First-principles data

crystal  system  method  remark  initial-state C 1s BE shift vs. pristine bulk (one atom at 3.5 Å from the defect center, lower-valued of 2 distinct environments there) [eV]  initial-state C 1s core-level shift (CLS, binding-energy scale) from pristine bulk for one atom in the shell 3.5 Å from the defect center, higher in value of the shell's 2 site classes [eV]  initial-state ΔBE(Si 2p) vs. defect-free crystal (single atom at r = 3.8 Å from defect center) [eV]  initial-state ΔBE(C 1s) vs. defect-free crystal (single atom at r = 4.1 Å from defect center) [eV]
4H-SiC  Cl atom occupying a C lattice site paired with an O interstitial defect (Cl_C–O_i), 4H polytype, charge +3, on the C site with 4 Si at 1.88 to 1.90 Å  DFT (r2SCAN)  such values missed their lab check  0.90  1.15  0.69  1.02